Simulation summary

Ca2Mg2Bi3 (C2/m, #12) by r2SCAN+rVV10 shifted to the HSE06 gap -> refractive index at 589 nm (at 59° from a) 3.79, refractive index at 589 nm (along b) 3.94, refractive index at 589 nm (at 23° from c) 4.23
LaFeAl3 (Pm-3m) by r2SCAN -> colour CIELAB (L*) 74, colour CIELAB (a*) -3, colour CIELAB (b*) 2, colour CIELAB (C*) 4